First-principles data

compound  symmetry  observed  method  remark  ω_max(Γ) [cm⁻¹]
rhombohedral SnNb3(PO4)6  R3, #146  -  r2SCAN  has imaginary modes; without LO-TO splitting  1244
rhombohedral Ba3SeO6  R-3, #148  -  r2SCAN  without LO-TO splitting  699
PdGaTeO6  C2/c  -  r2SCAN  without LO-TO splitting  697
trigonal PbBAsO5  P3_1, #144  -  r2SCAN  without LO-TO splitting  1125
rhombohedral SrFe2O(BO3)2  R32, #155  -  r²SCAN+U  without LO-TO splitting  1239
tetragonal Mn2GeTe2F2  P-4m2, #115  -  r2SCAN  has imaginary modes; without LO-TO splitting  290
AgVP2S6  P2/c  -  r²SCAN+rVV10  without LO-TO splitting  653
Li2BeSiTe4  I-4  -  r²SCAN+rVV10  without LO-TO splitting  444
(NH4)2V3O8  P4bm  -  r²SCAN+U+rVV10  has imaginary modes; without LO-TO splitting  3449
monoclinic Ba3OSe2  C2/c, #15  -  r²SCAN+rVV10  without LO-TO splitting  386
alpha-copper arsenate  P2_1/c, #14  -  r2SCAN  without LO-TO splitting  838
pyrite-type GeN2  Pa-3  -  r2SCAN  without LO-TO splitting  983
cubic spinel cobalt ferrite  -  highest zone-centre phonon = 696 cm⁻¹ (single crystal, 298 K, Raman spectroscopy)  r²SCAN+U  without LO-TO splitting  659
hexagonal Zr5Ga3  P6_3/mcm, #193  -  r2SCAN  without LO-TO splitting  244
monoclinic MgCdS2  Cm, #8  -  r2SCAN  without LO-TO splitting  347
CaY4S7  Cm  -  r2SCAN  without LO-TO splitting  333